First-principles data

1. AlGa2B2N5 (space group Imm2, no. 44): rVV10 modulus of rigidity (Hill average) 142.4 GPa, Young's modulus E in the Hill approximation 352.4 GPa, ν (Hill average) 0.237, hardness (Vickers, empirical estimate) 21.50 GPa, speed of sound (longitudinal, polycrystalline) 9.374 km s⁻¹
2. NaK2OBr (space group P4/mmm, no. 123): MACE-MPA-0 (machine-learned potential) modulus of rigidity (Hill average) 15.89 GPa, Young's modulus E in the Hill approximation 39.60 GPa, elastic constant C11 41.07 GPa, elastic constant C12 14.52 GPa, elastic constant C13 15.43 GPa, elastic constant C33 65.88 GPa
3. VTiGe (space group I4/mmm, no. 139): MACE-MPA-0 (machine-learned potential) modulus of rigidity (Hill average) 76.82 GPa, Young's modulus E in the Hill approximation 197.1 GPa, elastic constant C11 212.1 GPa, elastic constant C12 150.5 GPa, elastic constant C13 86.35 GPa, elastic constant C33 290.1 GPa
4. 3R-AlAgO2, at 12 GPa: PET-OMAD-S (machine-learned potential) modulus of rigidity (Hill average) 60.47 GPa, Young's modulus E in the Hill approximation 166.2 GPa, elastic constant C11 377.4 GPa, elastic constant C12 120.0 GPa, elastic constant C13 105.1 GPa, elastic constant C33 606.1 GPa
5. WMoO5 (space group Amm2, no. 38): PET-MAD-S 1.6 (machine-learned potential) modulus of rigidity (Hill average) 74.97 GPa, Young's modulus E in the Hill approximation 201.9 GPa, ν (Hill average) 0.346, speed of sound (longitudinal, polycrystalline) 7.015 km s⁻¹, transverse acoustic velocity v_T in polycrystalline form 3.400 km s⁻¹, elastic-constant Debye temperature T_D 481.8 K
6. LaAs2P (space group Pm, no. 6): PET-OMat-S (machine-learned potential) modulus of rigidity (Hill average) 35.78 GPa, Young's modulus E in the Hill approximation 89.65 GPa, ν (Hill average) 0.253, speed of sound (longitudinal, polycrystalline) 4.408 km s⁻¹, transverse acoustic velocity v_T in polycrystalline form 2.536 km s⁻¹, elastic-constant Debye temperature T_D 291.3 K
7. BiLaSr2O6 (space group R-3, no. 148): SevenNet-l3i5 (machine-learned potential) modulus of rigidity (Hill average) 46.55 GPa, Young's modulus E in the Hill approximation 120.2 GPa, elastic constant C11 181.6 GPa, elastic constant C12 81.76 GPa, elastic constant C13 53.79 GPa, elastic constant C33 138.5 GPa
8. InRh3CaGe (space group P-6m2, no. 187): PET-MAD-S 1.6 (machine-learned potential) modulus of rigidity (Hill average) 51.30 GPa, Young's modulus E in the Hill approximation 135.0 GPa, elastic constant C11 161.4 GPa, elastic constant C12 72.68 GPa, elastic constant C13 106.3 GPa, elastic constant C33 258.1 GPa